DFT results

## KNaTa2O6 in Amm2, under biaxial strain of -1.5% in the (100) plane
WC results
theoretical band gap: 2.2 eV

## C2N4O4S3 in C2/c
HSE06+D3 results
theoretical band gap: 2.8 eV

## AsPTe2S4 in P1
BLYP results
theoretical band gap: 0.9 eV

## ordered PbS0.2Te0.8 in R-3m
HSE06 results
theoretical band gap: 1.1 eV

## Cs3Na3Sb2 in P3m1, on the lattice of Cs3Na3Bi2
GGA-PBEsol results
theoretical band gap: 0.2 eV

## TiAu4 in I4/m, uniaxial ε_[100] = +1.5%, ε_⊥ = 0
HSE06 results
theoretical band gap: 0.0 eV

## Ti2AuAg in I4/mmm
r²SCAN results
theoretical band gap: 0.0 eV

## Ba4GeTeIBr in Imma, Imma configuration, 50% heteroatomic pairs
GGA-PBEsol results
theoretical band gap: 0.0 eV